Computed values

cadmium(II) oxide (P3m1), calculated at 300 K by DFT (r2SCAN) → κ_lat (a axis) 9.5 W/m·K, phonon thermal conductivity along b 9.5 W/m·K, lattice part of the thermal conductivity along c 8.1 W/m·K
MoSi2-type TaNi2 by DFT (r2SCAN) → electron-phonon coupling parameter λ_ep 0.31, partial λ of the lowest three phonon branches relative to λ_tot 49 %, superconducting T_c 0.00 K, superconducting Tc from anisotropic theory 0.00 K, γ (with electron-phonon mass enhancement) 3.6 mJ/(K² mol of formula units), N_↑(E_F) + N_↓(E_F) 0.39 per eV per atom
Ba2Cu(PO4)2 (C2/m) by DFT (r2SCAN) → vibrational free energy at 50 K 80 meV atom⁻¹, vibrational free energy at 100 K 78 meV atom⁻¹, vibrational free energy at 200 K 67 meV atom⁻¹, vibrational free energy at 298 K 49 meV atom⁻¹, vibrational free energy at 600 K -39 meV atom⁻¹, vibrational free energy at 1000 K -209 meV atom⁻¹
B2AsP (I-42d), valence-band holes by r²SCAN+SOC → absolute Seebeck coefficient S(T = 300 K) at doping level N = 1e+18 cm⁻³ 467 μV K⁻¹, absolute Seebeck coefficient S(T = 300 K) at doping level N = 1e+19 cm⁻³ 277 μV K⁻¹, absolute Seebeck coefficient S(T = 300 K) at doping level N = 1e+20 cm⁻³ 123 μV K⁻¹, absolute Seebeck coefficient S(T = 300 K) at doping level N = 1e+21 cm⁻³ 35 μV K⁻¹
D03 Ta3W by DFT (r2SCAN) (remark: without LO-TO splitting) → highest-frequency Γ mode without LO–TO splitting 183 cm⁻¹
rubidium peroxide (Immm) by DFT (r2SCAN) → ω_max 828 cm⁻¹, mean vibrational frequency 203 cm⁻¹, first-moment Debye temperature 389 K, largest phonon DOS gap 524 cm⁻¹, E_ZPE 37.7 meV atom⁻¹, specific heat capacity at constant volume c_V (T = 298 K) 0.441 kJ/(kg K)
YBiO4 (C2/c), calculated at 300 K by DFT (r2SCAN) → median heat-carrier MFP 21 nm, median group velocity of heat-carrying phonons 2.6 km s⁻¹, median lifetime of heat-carrying phonons 7.7 ps
platinum silicide (I4/mcm) by PBEsol+SOC → electron-phonon coupling parameter λ_ep 0.19, partial λ of the lowest three phonon branches relative to λ_tot 36 %, superconducting T_c 0.00 K, superconducting Tc from anisotropic theory 0.00 K, γ (with electron-phonon mass enhancement) 0.87 mJ/(K² mol of formula units), N_↑(E_F) + N_↓(E_F) 0.16 per eV per atom; vs experiment: PtSi (B31, Pnma): superconducting temperature 0.88 K
iron orthotitanate (C2/c) by r²SCAN+U → Fe-projected mean phonon frequency 191 cm⁻¹, Ti-projected mean phonon frequency 287 cm⁻¹, O-projected mean phonon frequency 424 cm⁻¹
HoIrGe2 (Immm) by DFT (r2SCAN) → enthalpy of formation -0.87 eV per atom
zirconium diselenide (R-3m), calculated at 600 K by r²SCAN+rVV10 → median speed of heat-carrying phonons along the highest-κ direction 2.4 km s⁻¹, median lifetime of heat-carrying phonons along the direction of highest thermal conductivity 8.2 ps
PtGe2 (Pnnm) by DFT (r2SCAN) → 1D u_rms(Pt) at 298 K 0.075 angstrom, 1D u_rms(Ge) at 298 K 0.081 angstrom